First-principles data

According to B3LYP-D4/C-PCM, the fourth transition state in the aqueous cleavage of the Si-N bond of Si(NH2)3-NHSi(CH3)3 (a cluster model of SiCN) by HF2⁻ (3 further explicit waters, etchant at 1 mol/L, associative path; at this point: Si-N breaks) has an interatomic distance r(Si-N) for the bond to the departing group of 2.898 Å and an unsigned wavenumber of the imaginary mode of 61 cm-1.

According to optB88-vdW//rev-vdW-DF2, *CH2NH2 → *CH2 + *NH2 on β-Mo2N(001) (Mo/N-terminated) (remark: not checked against measurements; the program warned about an electronic state) has a reaction energy with each species adsorbed separately of -0.49 eV.